Simulation summary

Compound	Space group	Functional	Result
HfCoNiCu	Pmmm	r2SCAN	real part of the dielectric constant at a wavelength of 633 nm 7.9; ε$_2$ at 633 nm 43
Ca$_2$ScCrO$_6$	No. 14	r2SCAN+U	b-axis hole mass m$_h$,b 2.7 m_e; hole effective mass at 20° from the normal to the ab plane 2.8 m_e; m$_h$* (20° from a) 4.7 m_e
MnNiAs4	P2/m	r2SCAN	shortest Ni–As bond length 2.36 Å; shortest Mn–As bond length 2.48 Å
La$_2$Pd$_4$AuSn$_3$	No. 115	r2SCAN	bulk resistivity times mean free path along the axis where the product is largest 26.0 ×10⁻¹⁶ Ω m²
Cs$_3$CdBr$_5$	No. 140	r2SCAN+rVV10 shifted to the HSE06 gap	static refractive index n(0) 1.74; electronic dielectric constant 3.01; RI at 589 nm 1.77; double refraction at long wavelengths 0.004; birefringence at a wavelength of 589 nm 0.004; Abbe's number 33
Tl$_2$BiGaO$_4$	No. 31	r2SCAN+rVV10	E$_f$ -1.3 eV/atom
Pb2SiO4	C2/c	r2SCAN	⟨q$_{Bader}$⟩(Pb) 1.35 e; ⟨q$_{Bader}$⟩(Si) 3.32 e; ⟨q$_{Bader}$⟩(O) -1.50 e
NbMoCo6	P-6m2	r2SCAN	size of the Mo NMR quadrupolar coupling C$_Q$ 1.14 MHz; frequency of the uppermost Mo NQR line 0.342 MHz
LiCuVO4	Imma	r2SCAN	valence-band separation E$_{v1}$ − E$_{v2}$ within the VBM spin channel 0.28 eV
LaNiSi	P63/mmc	r2SCAN	V/N 21 Å^3/atom
Pb2CeF8	C2/m	r2SCAN+SOC	valence-band spin-splitting energy 0.00 meV; spin-splitting parameter α of the valence band 0.00 eV Å; spin splitting Δ$_{CB}$ 0.00 meV; coefficient α of the linear-in-k spin splitting in the conduction band 0.00 eV Å
CuIn$_3$P$_2$Te$_2$	No. 115	HSE06	calculated electronic band gap 0.8 eV